{"compound": "trigonal TaSi3C4", "space_group": "P3m1", "system": "under uniaxial strain of +1.6% in the [11-20] direction, other dimensions fixed", "method": "PBE", "near-Fermi-level density of states (DOS, window half-width ≈ 0.4 eV) [states/eV per atom]": 0.149}